First-principles data

At the r2SCAN+rVV10 level, SrBeSi (space group P6$_3$/mmc) shows an incompressibility of 61 GPa.
According to r2SCAN+rVV10, the (201) surface of LaCuSb2 (space group P4/nmm) has a surface formation energy of 1.03 J/m^2.
According to r²SCAN, LuAgS$_2$ (space group R$\bar{3}$m) has a ρ$_{calc}$ of 6.94 g cm⁻³, a signed distance to the hull of all other phases (positive above) of 31 meV/atom and a cohesive energy of 4.74 eV atom⁻¹.
At the r2SCAN+rVV10 level, CuMg$_3$AlTe$_5$ (space group P3m1) shows an incompressibility of 53 GPa.
At the r2SCAN+rVV10 level, Sn2Pb3Nb3Ti6K (space group I4mm) shows an elongation of the Wulff shape of 1, an ECS flatness of 2.58, a largest {hkl} Wulff area fraction of 56 %, a ⟨γ⟩_Wulff of 0.77 J/m^2 and a 5 nm particle formation energy of 0.142 eV atom⁻¹.
At the r²SCAN level, a (1 0 0)-oriented Ir$_6$ZnGa$_5$ surface (space group Immm) shows a r2SCAN energy change on adsorption of H$_2$O without dissociation of -0.37 eV.
According to HSE, Ho$_2$OCl$_3$ (space group C2/m) (remark: 4f levels left out) has a calculated E$_g$ (direct) of 1.84 eV.
At the r²SCAN level, TiTaC2 (space group I41/amd) shows an incompressibility of 303 GPa.
According to HSE, FrPrF$_4$ (space group Pnma) (remark: 4f levels left out) has a calculated E$_g$ (direct) of 8.34 eV.
According to r2SCAN+rVV10, ZnAu$_2$SiS$_4$ (space group P$\bar{4}$2c) has a magnetization M of 0.00 μB per atom.
According to r²SCAN, Sc$_8$Hf$_6$N$_9$ (space group R3m) has a ΔH$_f$ of -1.68 eV atom⁻¹.
According to a learned potential, on slabs that it relaxed and DFT didn't, Ba3ZnO4 (space group I-43d) has a mean surface energy γ of the equilibrium morphology (slabs relaxed by ML force field, not by DFT) of 0.47 J/m^2, a Wulff area fraction of the main facet family from slabs relaxed with a machine-learning potential but not with DFT of 100 %, an equilibrium crystal shape (ECS) flatness (slabs relaxed by ML potential, not DFT) of 1, an equilibrium morphology elongation (slabs optimised with an ML potential, not with DFT) of 1 and an equilibrium morphology sphericity (slabs optimised by ML potential, not by DFT) of 0.81.
At the r²SCAN level, Ag$_{11}$CuV$_{12}$F$_{72}$ (space group P2/m) shows a ρ$_{calc}$ of 3.76 g cm⁻³, a signed distance to the hull of all other phases (positive above) of 15 meV/atom and a cohesive energy of 4.16 eV atom⁻¹.
According to r2SCAN+rVV10, Ca$_3$LaAs$_3$ (space group R3c) has a ΔH$_f$ of -1.52 eV atom⁻¹.
According to r2SCAN0, Cs$_3$Ta$_2$As$_4$O$_{12}$Cl (space group P2$_1$/m) has a cell volume per atom of 19.8 A^3/atom.
At the r2SCANh level, PbLu$_{15}$W$_7$TcO$_{48}$ (space group P1) shows a calculated bandgap of 1.52 eV.